DFT results

bcc cobalt metal by r²SCAN => magnetic moment per atom 1.92 μ_B/atom [measured: saturation moment per atom = 1.41 μB (bcc)]